When a (112̄0)-oriented surface of HfMoC (space group P3m1, #156) (thickness t = 6.3 Å) is calculated with GGA-PBE, the surface energy per unit area is 2.72 J/m². We ran GGA-PBEsol on a (110)-oriented surface of B2 CoFe (space group Pm3̄m, #221) (thickness t = 12.1 Å) (remark: doubtful: it includes the strain energy of another functional's geometry) and found that its surface energy per unit area is 2.60 J/m². When a (112̄0)-oriented surface of GaBNP (space group R3m, #160) (thickness t = 4.8 Å) is calculated with GGA-PBE, the surface energy per unit area is 1.27 J/m². We ran PET-MAD-S 1.6 (machine-learned potential) on a (100)-oriented surface of PdAu₃ (space group C2/m, #12) (thickness t = 4.7 Å) and found that its surface energy per unit area is 1.08 J/m². We ran MACE-MPA-0 (machine-learned potential) on a (111)-oriented surface of purple gold (Al₂Au) (thickness t = 13.9 Å) and found that its surface energy per unit area is 0.90 J/m². We ran r²SCAN on a (112̄0)-oriented surface of GaAlBi₂ (space group P3m1, #156) (thickness t = 6.7 Å) and found that its surface energy per unit area is 0.40 J/m². When a (112̄0)-oriented surface of MnCo (space group P6̄m2, #187) (thickness t = 4.9 Å) is calculated with MEAM (force field), the surface energy per unit area is 1.77 J/m². We ran GGA-PBE on a (110)-oriented surface of cubic zinc selenide (thickness t = 18.3 Å) and found that its surface energy per unit area is 0.31 J/m². Experiment gives it a surface energy of 0.6 J/m² ((110) face, fracture energy, fracture experiments). When a (0001)-oriented surface of beta-tin nitride (thickness t = 5.2 Å) is calculated with r²SCAN+D3(BJ)+SOC (remark: doubtful: it includes the strain energy of another functional's geometry), the surface energy per unit area is 1.99 J/m². When the (100) surface of tetragonal WO3 (space group P4/ncc) (5.3 Å film) is calculated with GGA-PBEsol, the surface energy per unit area is 0.93 J/m². We ran GGA-PBE on the (110) surface of Ta2O5 (space group Cmmm) (7.4 Å film) (remark: doubtful: it includes the strain energy of another functional's geometry) and found that its surface energy per unit area is 0.56 J/m². When the (11-20) surface of SnAl2 (space group P6222) (11.2 Å film) is calculated with r²SCAN+SOC (remark: doubtful: it includes the strain energy of another functional's geometry), the surface energy per unit area is 0.42 J/m². We ran PET-OMAD-S (machine-learned potential) on a (101̄0)-oriented surface of hcp iron (thickness t = 17.0 Å) and found that its surface energy per unit area is 3.26 J/m². Measurements on Fe (phase not stated) find a mean surface energy of 2.1 J/m² (generally measured just below melting point). We ran PET-OMat-S (machine-learned potential) on a (110)-oriented surface of cubic double perovskite Ba₂CaOsO₆ (thickness t = 6.0 Å) and found that its surface energy per unit area is 0.88 J/m². When a (101)-oriented surface of CuAl2-type Ta₂Ni (space group I4/mcm, #140) (thickness t = 9.6 Å) is calculated with r²SCAN (remark: doubtful: it includes the strain energy of another functional's geometry), the surface energy per unit area is 2.96 J/m². When a (110)-oriented surface of half-Heusler MgNiBi (thickness t = 4.4 Å) is calculated with GGA-PBE, the surface energy per unit area is 0.76 J/m². When a (112̄0)-oriented surface of hexagonal nickel(II) telluride (thickness t = 6.0 Å) is calculated with GGA-PBEsol, the surface energy per unit area is 0.67 J/m². When the (11-20) surface of HfWN2 (space group P-6m2) (7.3 Å film) is calculated with GGA-PBE, the surface energy per unit area is 0.88 J/m². We ran SevenNet-l3i5+D3(BJ) (machine-learned potential) on the (10-11) surface of In2S3 (space group R-3c) (8.2 Å film) and found that its surface energy per unit area is 0.23 J/m². We ran rigid-ion Morse (force field) on a (010)-oriented surface of monoclinic zirconium dioxide (thickness t = 13.1 Å) and found that its surface energy per unit area is 3.88 J/m². In the lab, ZrO2 (monoclinic, P21/c) shows a mean surface energy of 2.9 J/m² (surface enthalpy, hydrated surface, averaged over facets, calorimetry on nanoparticles). When a (001)-oriented surface of IrCoSi₂ (space group P2₁, #4) (thickness t = 13.9 Å) is calculated with GGA-PBE, the surface energy per unit area is 1.47 J/m². When a (101̄0)-oriented surface of hcp silver (space group P6₃/mmc, #194) (thickness t = 12.3 Å) is calculated with EAM (force field), the surface energy per unit area is 0.66 J/m². Experimentally, Ag (Fm-3m) has a mean surface energy of 1.13 J/m² (solid-vapor). We ran DFT-LDA on a (100)-oriented surface of InAl₂As₂Sb (space group Imm2, #44) (thickness t = 8.4 Å) (remark: doubtful: it includes the strain energy of another functional's geometry) and found that its surface energy per unit area is 0.73 J/m². When a (112̄0)-oriented surface of WC-type vanadium nitride (thickness t = 8.1 Å) is calculated with MACE-MPA-0 (machine-learned potential), the surface energy per unit area is 2.12 J/m².